First-principles data

a single Hf adatom on W(211) | PBEsol | energy change on exchange with a surface atom: 0.224 eV
a single Al adatom on Pt(100) | r²SCAN+rVV10 | energy change on exchange with a surface atom: 0.387 eV
lone Ge ad-atom on Ir(100) | r²SCAN+rVV10 | energy change on exchange with a surface atom: 1.299 eV
lone Zn ad-atom on Al(100) | r²SCAN+rVV10 | energy change on exchange with a surface atom: 0.333 eV
single Co adatom on Mo(110) with Pd in a quarter of its top layer | r²SCAN+rVV10 (remark: functionals disagree on its spin; the added element's arrangement is assumed) | energy change on exchange with a surface atom: -0.808 eV
single W adatom on Cu(111) with Cr in a quarter of its top layer | PBEsol (remark: functionals disagree on its spin; the added element's arrangement is assumed) | energy change on exchange with a surface atom: -1.176 eV
single W atom adsorbed on a pseudomorphic Ti bilayer on Ta(110) | PBEsol (remark: the added element's arrangement is assumed) | energy change on exchange with a surface atom: -1.384 eV
single W adatom on Ru(0001) with Pb in a quarter of its top layer | PBEsol (remark: a lower site may have been missed; the adatom is metastable, as it's lower once it enters or rearranges the surface; the added element's arrangement is assumed) | energy change on exchange with a surface atom: -2.702 eV
lone Nb ad-atom on Zr(0001) | PBEsol | energy change on exchange with a surface atom: -1.037 eV
Cu/Au(111) (single adatom, 3% biaxial tensile strain) | r²SCAN+rVV10 | energy change on exchange with a surface atom: -0.153 eV